DFT results

an adlayer of EtCp on Ni/Si-terminated NiSi(010) (axes b < a < c), 1.73 nm² cell by r²SCAN+rVV10//rev-vdW-DF2 (remark: not checked against measurements; lies above a mixture of thinner and denser layers in rev-vdW-DF2) => mean energy of formation per adsorbate from CH4(g) and H2(g) at 4.0 per nm² 7.21 eV
an adlayer of atomic F on Si-terminated hexagonal MoSi2(10-11), 1.07 nm² cell by r²SCAN+rVV10//rev-vdW-DF2 (remark: not checked against measurements) => mean reaction energy per adsorbate for forming the adlayer from F2(g), at 0.9 nm⁻² -4.16 eV
N-covered CoSi2(110) surface with Co/Si termination (atomic N adlayer), 1.21 nm² cell by r²SCAN+rVV10//rev-vdW-DF2 (remark: not checked against measurements; the surface itself rearranges; may be too high, as it was run without spin) => mean reaction energy per adsorbate for forming the adlayer from N2(g), at 4.9 nm⁻² -0.68 eV
layer of adsorbed C5H5 on a Pt(111) slab, 1.69 nm² cell by r²SCAN+rVV10//rev-vdW-DF2 (remark: not checked against measurements; lies above a mixture of thinner and denser layers in rev-vdW-DF2) => mean energy of formation per adsorbate from CH4(g) and H2(g) at 3.5 per nm² 5.30 eV
adlayer of atomic Ru on Ru/Si-terminated CsCl-type RuSi(110), 0.97 nm² cell by optB88-vdW//rev-vdW-DF2 (remark: not checked against measurements) => E_f per adsorbate at 1.0 nm⁻² (average, referenced to bulk Ru) 1.77 eV
an adlayer of HCOO on W(110), 1.14 nm² cell by optB88-vdW//rev-vdW-DF2 => mean formation energy per adsorbate at 0.9 per nm², referenced to H2O(g), CH4(g) and H2(g) -0.29 eV, mean formation energy per adsorbate at 7.0 per nm², referenced to H2O(g), CH4(g) and H2(g) -0.44 eV, mean formation energy per adsorbate at 7.9 per nm², referenced to H2O(g), CH4(g) and H2(g) -0.15 eV, mean formation energy per adsorbate at 8.8 per nm², referenced to H2O(g), CH4(g) and H2(g) 0.11 eV
atomic Si adlayer on Al-terminated θ-CuAl2(001), 1.46 nm² cell by optB88-vdW//rev-vdW-DF2 (remark: not checked against measurements; at best metastable in rev-vdW-DF2) => mean energy of formation per adsorbate from SiH4(g) and H2(g) at 16.4 per nm² 0.16 eV, mean energy of formation per adsorbate from SiH4(g) and H2(g) at 17.8 per nm² 0.23 eV
an adlayer of CH3C on Ru(10-11), 0.93 nm² cell by optB88-vdW//rev-vdW-DF2 => mean energy of formation per adsorbate from CH4(g) and H2(g) at 1.1 per nm² 0.52 eV, mean energy of formation per adsorbate from CH4(g) and H2(g) at 3.2 per nm² 0.57 eV, mean energy of formation per adsorbate from CH4(g) and H2(g) at 4.3 per nm² 0.65 eV, mean energy of formation per adsorbate from CH4(g) and H2(g) at 5.4 per nm² 0.72 eV, mean energy of formation per adsorbate from CH4(g) and H2(g) at 6.5 per nm² 0.77 eV, mean energy of formation per adsorbate from CH4(g) and H2(g) at 7.6 per nm² 0.83 eV